Calculated properties

am-InGaZnO4, O atom (bonded to 2 In, 1 Ga and 1 Zn; 3.93 Å from the defect) at an O vacancy (charge 0; the missing O was bonded to 1 In and 2 Ga; nearest metals Ga at 1.6 Å, Ga at 1.8 Å, In at 2.3 Å, Zn at 2.9 Å and Zn at 3.0 Å)
functional: r2SCAN
remark: such values missed their lab check; a learned potential made the glass
¹⁷O C_Q: 4.60 MHz
asymmetry parameter of the nuclear quadrupole interaction: 0.19